First-principles data

formula, space group, functional, result
orthorhombic SmPdSn, "Pnma, No. 62", r²SCAN, unscreened Drude plasma frequency ħω_p 3.50 eV; minimum unscreened plasma energy over polarizations 3.17 eV; energy of the lowest plasmon mode 13.50 eV; solar-weighted absorptance of an optically thick sample 51 %; visible light transmittance of a 10 nm film 37 %; spectral extent of optical hyperbolicity 0.00 eV
orthorhombic BaNiGa3, "Cmcm, No. 63", r²SCAN, Bader partial charge averaged over Ba sites 1.20 e; Bader partial charge averaged over Ni sites -0.61 e; Bader partial charge averaged over Ga sites -0.19 e
orthorhombic BaAg2TeSe4, "I222, No. 23", r2SCAN+rVV10, wavelength of the reflectance dip 500 nm; reflectance at the dip 31 %
tetragonal PtPb3Bi, "P42/mnm, No. 136", r2SCAN+rVV10, enthalpy of formation -0.2 eV per atom
rhombohedral AgReBr6, "R-3, No. 148", HSE, computed bandgap energy 0.0 eV
PdPt14Sb, Cmmm, r²SCAN, shortest Pt–Pt bond length 2.71 Å; nearest-neighbour bond length d(Pd–Sb) 2.73 Å
Sr2Pd4SnSb3, P-4m2, r²SCAN, product of resistivity and electron mean free path along the least favourable axis 23.7 ×10⁻¹⁶ Ω m²
tetragonal Y4Mg3Cd, "P4/mmm, No. 123", r²SCAN, interband ε2 at 0.5 eV 27; interband ε2 at 0.75 eV 18; interband ε2 at 1 eV 16; interband ε2 at 1.25 eV 18; interband ε2 at 1.5 eV 21; interband ε2 at 2 eV 16
orthorhombic AgN2Br, "Amm2, No. 38", r2SCAN+rVV10, energy above the convex hull 98 meV/atom; atomization energy per atom 3.70 eV per atom; crystal density 3.68 g/cc
BaSn(AsO4)2, P-3, r²SCAN, electron band mass 0.48 m_0
monoclinic CoRhS4, "P21/c, No. 14", r²SCAN, cell volume per atom 15 Å^3/atom
cubic Cs2NaTlBr6, "Fm-3m, No. 225", r2SCAN+rVV10 shifted to the HSE06 gap, α_direct at λ = 589 nm 0.00 per μm; limiting efficiency of a 0.5-micrometre-thick solar cell based on the direct absorption spectrum 13.7 %
monoclinic Ca2Ir2ZnIn3, "Cm, No. 8", r²SCAN, R(450 nm) 46 %; R(550 nm) 54 %; R(633 nm) 55 %; R(650 nm) 55 %
monoclinic C8H6Br2O2, "P21/c, No. 14", r2SCAN+rVV10, electron band mass 1.90 m_0
tetragonal K2(N3)Br, "P4/mbm, No. 127", r²SCAN, electron effective mass mn* (density of states) 0.89 m_0; Nc at 300 K 2.1e+19 cm⁻³; ΔE to next CB 0.42 eV; effective mass of a hole (m*h) 2.1 m_0; effective hole mass for density of states calculations 4.0 m_0; Nv at 300 K 2e+20 cm⁻³
monoclinic ZnGe2F6, "C2/c, No. 15", r2SCAN+rVV10 shifted to the HSE06 gap, static refractive index n(0) 1.57; high-frequency dielectric constant 2.46; RI at 589 nm 1.59; zero-frequency electronic birefringence Δn(0) 0.023; birefringence (λ = 589 nm) 0.029; Vd 34
TaRh2Pt3, Fddd, r²SCAN, interband ε2 at 3 eV 22; interband ε2 at 5 eV 8.9
triclinic C24H22CuN4O10S2, "P-1, No. 2", r2SCAN+rVV10, electron effective mass mn* (density of states) 13 m_0; Nc at 300 K 1.2e+21 cm⁻³; energy offset of the next same-spin conduction band 0.62 eV; ΔE from CBM to opposite-spin CBM 0.63 eV; effective hole mass for density of states calculations 14 m_0; Nv at 300 K 1.3e+21 cm⁻³
Hf2ZrNiPt2Al3, Amm2, r²SCAN, number of 5d electrons per platinum atom in filled states 8.8; occupied Pt 5d band center relative to the Fermi level -4.45 eV; number of 3p electrons per aluminum atom in filled states 2.4; occupied Al 3p band center relative to the Fermi level -3.35 eV
monoclinic KNa(SH)2, "C2/m, No. 12", r2SCAN+rVV10, electron band mass 0.38 m_0
monoclinic Ca3Mg7Ga4, "C2/m, No. 12", r²SCAN, G 27.1 GPa; tensile modulus 67.2 GPa; Poisson's ratio 0.24; crystal density 2.90 g/cc; bulk modulus of elasticity 42.4 GPa; universal anisotropy index A^U 0.98
rhombohedral vanadium aluminum carbide, "R3m, No. 160", r²SCAN, unscreened Drude plasma frequency ħω_p 4.14 eV; minimum unscreened plasma energy over polarizations 2.15 eV; energy of the lowest plasmon mode 13.45 eV; solar-weighted absorptance of an optically thick sample 48 %; visible light transmittance of a 10 nm film 24 %; spectral extent of optical hyperbolicity 0.00 eV
HfZr2Pt2, P4/mbm, r²SCAN, R(450 nm) 46 %; R(550 nm) 57 %; R(633 nm) 60 %; R(650 nm) 60 %
CaAuInAl, Cmc21, r²SCAN, perceptual lightness L* 79; CIE a* 3; CIELAB yellow-blue coordinate b* -6; C* (CIELAB color) 6